Formula & Case & Method & Remark & Energy change on ligand uptake [eV] \\
\hline
β-phase ZrF4(100) with a single added ZrF4 unit & reaction Zr(tfac)* + F* + Htfac(g) → Zr(tfac)2* + HF(g) (tfac = trifluoroacetylacetonate) at the added Zr atom (originally bonded to 6 F), 1.54 nm² supercell & rev-vdW-DF2//r²SCAN+rVV10 & not checked against measurements & -0.32 \\
α-AlF3(01-12) at its sixfold site & reaction Al* + F* + C2H6(g) → Al(C2H5)* + HF(g) at a top Al atom (originally bonded to 6 F), 1.92 nm² cell & r²SCAN+rVV10 & not checked against measurements & 2.20 \\
fluorinated monoclinic HfO2(-111), with 18.3 F per nm² & reaction Hf(C2H5)3* + F* + Zn(C2H5)2(g) → Hf(C2H5)4* + ZnF(C2H5)(g) at a top Hf atom (originally bonded to 6 F; already out on the surface, 6.3 Å from its lattice site), in a rebuilt form of the surface, 1.31 nm² cell & rev-vdW-DF2//r²SCAN+rVV10 & not checked against measurements; includes a rearrangement of the surface; the surface has many rebuilt forms, and lower ones may exist; the surface is metastable, as it has a lower form & 1.79 \\